At the r2SCAN ΔSCF on r2SCAN+rVV10 geometries level, a Cl atom (in Cl3Hf; bonded to Hf, and to Al of the surface) of reacted HfCl4 (split into Cl3Hf (on Al and O) and Cl (on Al)) on clean amorphous Al2O3 (coverage 0.90 per nm²) (remark: not checked against measurements; one small patch, and a learned potential made the glass; other products may be lower) shows a core-level Cl 2p3/2 binding-energy shift (relative to Cl bonded to Hf in gaseous HfCl4) of 0.02 eV, an initial-state part of the Cl 2p3/2 shift (relative to Cl bonded to Hf in gaseous HfCl4) of 0.74 eV and a final-state (screening) part of the Cl 2p3/2 shift (relative to Cl bonded to Hf in gaseous HfCl4) of -0.72 eV.
According to RPBE ΔSCF on r2SCAN+rVV10 geometries, a Cl atom (bonded to Nb) of intact adsorbed NbCl5 on bare Ru(0001) surface (coverage 0.99 per nm²) (remark: not checked against measurements; a charge-transfer final state, so the main line may lie higher) has a core-level Cl 2p3/2 binding-energy shift (relative to Cl bonded to Nb in gaseous NbCl5, 2.27 Å from its heavy neighbour, after adding the adsorbate-free surface's work function) of -3.60 eV.
At the HSE06 ΔSCF on r2SCAN+rVV10 geometries level, a Cl atom (in AlCl2; bonded to Al; accepting 2 H bonds from O) of the adsorbed product of the step O-H* + AlCl3 → O-AlCl2* + HCl on amorphous SiO2 with 4.1 OH per nm² (coverage 0.69 per nm²) (remark: not checked against measurements; one small patch, and a learned potential made the glass; the surface is metastable, as it has a lower form; the product may have lower forms) shows a core-level Cl 2p3/2 binding-energy shift (relative to Cl bonded to Al in gaseous AlCl3) of -0.98 eV.